Computed values

crystal; space group; case; method; remark; result; expt.
rock-salt CoO; -; -; DFT-LDA; not the ground state; "electronic DOS in a window of about ±0.2 eV centered on the Fermi energy 1.989 states/eV per atom; avg. Fermi velocity v_F 1.555 10⁵ m/s; electron spin polarization in an energy window around E_F -67.57 %; max. atomic spin moment m_s 2.198 μ_B"; ordered moment 3.8 μB (for Co, bulk)
Ge₄Si₃C; No. 160; +3% equibiaxial strain in (112̄0); LAK; -; electronic DOS in a window of about ±0.2 eV centered on the Fermi energy 0.050 states/eV per atom; -
TiCu5; F-43m; +1.5% uniaxial strain along [110], other dimensions held; HSE06 hybrid DFT; -; "electronic DOS in a window of about ±0.2 eV centered on the Fermi energy 0.489 states/eV per atom; energy relative to the unstrained structure 1.968 meV atom⁻¹; uniaxial stress (tension positive) 3.205 GPa"; -
ZrTiCo₂; No. 225; -2.4% equibiaxial strain in (111); DFT-LDA; -; "electronic DOS in a window of about ±0.2 eV centered on the Fermi energy 1.290 states/eV per atom; avg. Fermi velocity v_F 3.118 10⁵ m/s; max. atomic spin moment m_s 0.000 μ_B"; -
NbRu₂Fe; No. 123; -; r2SCAN meta-GGA; -; "electronic DOS in a window of about ±0.2 eV centered on the Fermi energy 0.460 states/eV per atom; avg. Fermi velocity v_F 4.020 10⁵ m/s; electron spin polarization in an energy window around E_F -21.53 %; G_Hill 101.8 GPa; E_VRH 266.5 GPa; elastic constant C11 365.1 GPa"; -
Zr₄Te₅S; No. 12; +1.5% equibiaxial strain in (010); r2SCAN meta-GGA; doubtful; electronic DOS in a window of about ±0.2 eV centered on the Fermi energy 0.334 states/eV per atom; -
Cu₂In₃Bi₂; No. 12; -; r2SCAN meta-GGA; -; electronic DOS in a window of about ±0.2 eV centered on the Fermi energy 0.343 states/eV per atom; -
CrRu₈; No. 139; -; GGA-PBEsol; -; electronic DOS in a window of about ±0.2 eV centered on the Fermi energy 1.161 states/eV per atom; -
La₂FeIr₄Ga₃; No. 115; -; r2SCAN meta-GGA; not the ground state; "electronic DOS in a window of about ±0.2 eV centered on the Fermi energy 0.597 states/eV per atom; electron spin polarization in an energy window around E_F -36.18 %; G_Hill 39.02 GPa; E_VRH 107.3 GPa; elastic constant C11 188.9 GPa; elastic constant C12 111.9 GPa"; -
Cs3Rb3Bi2; P3m1; -1.6% biaxial strain in the (0001) plane; GGA-PBEsol; -; "electronic DOS in a window of about ±0.2 eV centered on the Fermi energy 0.478 states/eV per atom; energy relative to the unstrained structure 2.237 meV atom⁻¹; average in-plane normal stress (+ tensile, − compressive) -0.422 GPa"; -
NiNb₂S₄Se₂; No. 12; sheared by +3.6% between the [001] and [010] axes; HSE06+D3(BJ); -; electronic DOS in a window of about ±0.2 eV centered on the Fermi energy 0.140 states/eV per atom; -
Au₂Cu₃NiIn₂; No. 38; -; GGA-PBEsol; -; electronic DOS in a window of about ±0.2 eV centered on the Fermi energy 0.367 states/eV per atom; -
L21 VNi₂Al; -; -; r2SCAN meta-GGA; -; "electronic DOS in a window of about ±0.2 eV centered on the Fermi energy 0.820 states/eV per atom; avg. Fermi velocity v_F 2.575 10⁵ m/s; G_Hill 65.89 GPa; E_VRH 178.1 GPa; elastic constant C11 233.9 GPa; elastic constant C12 182.8 GPa"; -
NaAu₂PO₄; No. 121; -; GGA-PBEsol; -; electronic DOS in a window of about ±0.2 eV centered on the Fermi energy 0.131 states/eV per atom; -
Mg7In; P-6m2; -; GGA-PBEsol; -; electronic DOS in a window of about ±0.2 eV centered on the Fermi energy 0.410 states/eV per atom; -
Ta₅Hf₃; No. 123; -; LDA+SOC; -; electronic DOS in a window of about ±0.2 eV centered on the Fermi energy 1.526 states/eV per atom; -